Calculations on Mg$_{3}$Hg$_{2}$Te$_{5}$ [R3m] with PET-MAD-S 1.6 (machine-learned potential) yield an isotropic shear modulus μ (Hill approximation) of 10.91 GPa, a VRH-averaged elastic modulus E of 29.77 GPa, an elastic modulus C$_{11}$ of 54.95 GPa, an elastic modulus C$_{12}$ of 29.68 GPa, an elastic modulus C$_{13}$ of 25.15 GPa and an elastic modulus C$_{33}$ of 60.56 GPa.
Calculations on LiSrAs [P$\bar{6}$m2] with SevenNet-l3i5 (machine-learned potential) yield an isotropic shear modulus μ (Hill approximation) of 24.00 GPa, a VRH-averaged elastic modulus E of 60.34 GPa, an elastic modulus C$_{11}$ of 84.88 GPa, an elastic modulus C$_{12}$ of 32.26 GPa, an elastic modulus C$_{13}$ of 14.67 GPa and an elastic modulus C$_{33}$ of 81.97 GPa.
With DFT (PBEsol), we obtain for Ga2Al2P3Sb [Amm2] an isotropic shear modulus μ (Hill approximation) of 42.01 GPa, a VRH-averaged elastic modulus E of 105.9 GPa, a Poisson's ratio (Voigt–Reuss–Hill average) of 0.261, a Vickers hardness (empirical model) of 6.344 GPa and a longitudinal sound velocity v$_{l}$ (polycrystalline) of 5.841 km s⁻¹.
With DFT (PBEsol), we obtain for SnGeSi$_{4}$ [P3m1] an isotropic shear modulus μ (Hill approximation) of 50.20 GPa, a VRH-averaged elastic modulus E of 123.6 GPa, an elastic modulus C$_{11}$ of 148.2 GPa, an elastic modulus C$_{12}$ of 42.66 GPa, an elastic modulus C$_{13}$ of 35.68 GPa and an elastic modulus C$_{33}$ of 164.7 GPa.